DFT results

Compound	Case	Method	Remark	Bader charge of the Zr atom [e]	Total Bader charge of the ligands [e]	Outward displacement of the Zr atom [Å]	Length of the Zr atom's shortest bond to the surface [Å]	Number of the Zr atom's remaining bonds to the surface
fluorinated (-111)-oriented slab of monoclinic ZrO2 with 18.0 × 10¹⁴ fluorine atoms per cm²	top Zr atom (originally bonded to 6 F; already out on the surface, 6.4 Å from its lattice site) carrying 4 acac (the surface has 4 F fewer), in a rebuilt form of the surface, 1.33 nm² cell	r2SCAN+rVV10	a state may be metastable; crowded by its periodic images; the surface has many rebuilt forms, and lower ones may exist; the surface is metastable, as it has a lower form	2.81	-2.45	0.00	2.15	2
a-ZrF4	top Zr atom (originally bonded to 6 F) carrying 3 Br (the surface has 3 F fewer), 1.39 nm² cell	r2SCAN+rVV10	a state may be metastable; one site of one small amorphous model	2.52	-1.60	0.24	2.04	4